Calculated properties

DFT-LDA gives a Ge dopant on a Ti site (GeTi) in 1T-TiTe2 (space group P-3m1) (dopant: Ge, 25%) an electronic DOS in a window of about ±0.4 eV centered on the Fermi energy of 0.564 states/eV per atom.
PET-OMat-S (machine-learned potential) predicts that KGaSe2 (space group C2/c) has a lowest ω_opt(Γ) (< 0 if imaginary) of 25.68 cm-1.
HSE03 predicts that a (110)-oriented film of GaNi2Zr (thickness ≈ 8 Å, In substituted for the outermost Ga) has a calculated energy gap of 0.00 eV.
Measurements on bulk Hf3N4 (cubic (c-Hf3N4), I-43d) find a band gap of 1.8 eV. HSEsol predicts that a (001) slab of Hf3N4 (space group C2/m) (t_film = 5.4 Å) has a calculated energy gap of 2.77 eV.